Calculated properties

formula & system & method & mean bond length of Ge [Å] \\
\hline
tetragonal (P42/nmc) Hf0.5Zr0.5O2 with Ge on 3.12% of the cation sites and Ti on 3.12% of the cation sites & stress-free, one quasi-random Hf15Zr15GeTiO64 cell & r2SCAN+rVV10 & 1.790 \\